Within PET-OMat-S (machine-learned potential), the (11-20) face of Ba-Ir-Ga compound BaIrGa₂ in No. 166 (6.4 Å thin film) is found to have a surface formation energy of 0.8 J m⁻². Within N12, the (110) face of Nb-V-Co compound NbVCo₂ in No. 123 (7.8 Å thin film) (remark: doubtful: it includes the strain energy of another functional's geometry) is found to have a surface formation energy of 2.4 J m⁻². The (001) surface of Ni3Si4 in C2/m (17.9 Å film) was studied in DFT (PBEsol), where its surface formation energy equals 1.8 J m⁻². The (110) face of Pb₃Sn₂SeTe₄ in No. 139 (9.5 Å thin film) was studied in hybrid DFT (HSE06), where its surface formation energy equals 0.2 J m⁻². Within DFT (LDA), the (110) face of Ca-Sc-Ni compound CaSc₄Ni₅ in No. 123 (6.7 Å thin film) (remark: doubtful: it includes the strain energy of another functional's geometry) is found to have a surface formation energy of 1.5 J m⁻². The (001) surface of ScIrAl2 in Cmcm (14.0 Å film) was studied in TM (remark: doubtful: it includes the strain energy of another functional's geometry), where its surface formation energy equals 2.0 J m⁻². The (110) face of Fe-Co compound FeCo₅ in No. 123 (5.2 Å thin film) was studied in PET-OMat-S (machine-learned potential), where its surface formation energy equals 2.6 J m⁻². Within r2SCAN+SOC, the (110) surface of TiNbCN in I41md (6.1 Å film) (remark: doubtful: it includes the strain energy of another functional's geometry) is found to have a surface formation energy of 3.1 J m⁻². Within r2SCAN+rVV10, the (110) face of W-Ni-Cu compound WNi₂Cu in No. 123 (3.8 Å thin film) (remark: doubtful: it includes the strain energy of another functional's geometry) is found to have a surface formation energy of 2.9 J m⁻². The (110) face of Au₃InSb₂ (gold indium antimonide) in No. 139 (8.4 Å thin film) was studied in PET-MAD-S 1.6 (machine-learned potential), where its surface formation energy equals 0.4 J m⁻². Within DFT (r2SCAN), the (101) face of scheelite-type ZrGeO₄ (8.8 Å thin film) is found to have a surface formation energy of 1.7 J m⁻². Within DFT (r2SCAN), the (100) face of Sb₂OS₂ in No. 36 (3.9 Å thin film) is found to have a surface formation energy of 0.2 J m⁻². Within DFT (r2SCAN), the (010) face of Mg₃SSe₂ in No. 9 (6.2 Å thin film) is found to have a surface formation energy of 0.6 J m⁻². Within SevenNet-0 (machine-learned potential), the (11-20) face of ζ-V₄C₃ (5.8 Å thin film) is found to have a surface formation energy of 3.0 J m⁻². The (100) surface of KNaCdSnS4 in I-4 (10.5 Å film) was studied in SCAN+rVV10 (remark: doubtful: it includes the strain energy of another functional's geometry), where its surface formation energy equals 0.4 J m⁻². Within optPBE-vdW, the (001) face of Ca-Ni-Ga compound CaNiGa₂ in No. 63 (6.9 Å thin film) (remark: doubtful: it includes the strain energy of another functional's geometry) is found to have a surface formation energy of 1.1 J m⁻². Within MACE-MPA-0 (machine-learned potential), the (10-10) face of LiTiTe₂ (lithium titanium telluride) in No. 164 (10.1 Å thin film) is found to have a surface formation energy of 0.3 J m⁻². Within vdW-DF-cx, the (110) face of YMoN₃ (yttrium molybdenum nitride) in No. 11 (11.9 Å thin film) (remark: doubtful: it includes the strain energy of another functional's geometry) is found to have a surface formation energy of 1.1 J m⁻². Within DFT (LDA), the (11-20) face of ZnInAsSe in No. 160 (8.3 Å thin film) (remark: doubtful: it includes the strain energy of another functional's geometry) is found to have a surface formation energy of 0.6 J m⁻². The (100) face of ZrSbSe in No. 71 (3.8 Å thin film) was studied in DFT (r2SCAN), where its surface formation energy equals 0.8 J m⁻². The (001) surface of Zr3NbN3 in Cmcm (9.2 Å film) was studied in DFT (PBEsol), where its surface formation energy equals 1.7 J m⁻². Within MACE-MPA-0 (machine-learned potential), the (110) face of Y-Ag compound Y₃Ag₈ in No. 12 (7.6 Å thin film) (remark: doubtful: the cells may differ in a second way, such as a distortion that only some of them made, so their differences needn't come from the stated change) is found to have a surface formation energy of 0.8 J m⁻². The (110) face of Cu-Al compound Cu₅Al₄ in No. 139 (16.7 Å thin film) was studied in PET-MAD-S 1.6 (machine-learned potential), where its surface formation energy equals 1.5 J m⁻². The (11-20) face of Mn₂Rh₃Ge (manganese rhodium germanide) in No. 164 (8.5 Å thin film) was studied in DFT (r2SCAN), where its surface formation energy equals 1.9 J m⁻². Within BEEF-vdW, the (010) face of Zr₂Ta₃Ge₄ (zirconium tantalum germanide) in No. 14 (3.5 Å thin film) (remark: doubtful: it includes the strain energy of another functional's geometry) is found to have a surface formation energy of 2.1 J m⁻². The (110) face of Sc-Pd-Cu compound Sc₂PdCu in No. 123 (9.2 Å thin film) was studied in MS-B86bl (remark: doubtful: it includes the strain energy of another functional's geometry), where its surface formation energy equals 1.3 J m⁻². The (11-20) surface of LaScSe2 in R-3m (11.9 Å film) was studied in DFT (r2SCAN), where its surface formation energy equals 0.9 J m⁻². The (100) face of Co-Pd compound CoPd₂ in No. 12 (9.7 Å thin film) was studied in EAM (force field), where its surface formation energy equals 1.9 J m⁻². The (010) face of Ga₃NAsSb in No. 8 (3.8 Å thin film) was studied in DFT (PBEsol), where its surface formation energy equals 0.4 J m⁻². Within PBEsol+D3, the (110) face of elpasolite-type Cs₂NaAlF₆ (12.1 Å thin film) (remark: doubtful: it includes the strain energy of another functional's geometry) is found to have a surface formation energy of 0.6 J m⁻². Within DFT (r2SCAN), the (100) face of Sr-In compound SrIn₈ in No. 139 (14.7 Å thin film) is found to have a surface formation energy of 0.4 J m⁻². Within rVV10, the (101) face of Ti-Nb-Mo compound TiNb₄Mo₅ in No. 123 (12.5 Å thin film) (remark: doubtful: it includes the strain energy of another functional's geometry) is found to have a surface formation energy of 3.1 J m⁻².